DFT results

Q: What does r2SCAN give for Zn at the Σ5 (210)[001] symmetric tilt grain boundary in fcc Cu (most stable site, one solute atom per 0.86 nm²)?
A: The shortest Zn–Cu interatomic distance involving the solute is 2.62 angstrom, the Bader charge of the zinc solute is 0.27 e and the volume of the Voronoi polyhedron around the Zn solute is 13.6 Å³.